Calculated properties

polar o-phase (Pca21) HfO2 (010) film with 6 layers of metal ions and vacuum on both sides, polar axis c, 2×1 cell, bare, doped with 1 La for Hf and 1 interstitial H per 53 Å² cell, dopants in the outermost cation layer at the face with the higher vacuum level before doping | LDA on r2SCAN+rVV10 geometries (remark: the same calculation in r2SCAN+rVV10 missed its lab check) | energy of segregation from the slab's innermost layers (negative when energetically favourable) -1.804 eV per La